DFT results

We ran r²SCAN on an As dangling-bond site (back-bonded to one As, one Ga and one In) with the As replaced by Se, near the Al2O3/As-terminated In0.5Ga0.5As(001) interface (d = 0.9 Å into In0.5Ga0.5As, interface 1: upper As-term. In0.5Ga0.5As(001)/Al2O3) (remark: one site in one model; one charge is only metastable; includes a wider rearrangement of the stack; the same calculation in HSE06 missed its lab check) and found that its E(0/-2) − EV, with EV of In0.5Ga0.5As is 0.20 eV and its E(-1/-2) − EV, with EV of In0.5Ga0.5As is -0.16 eV.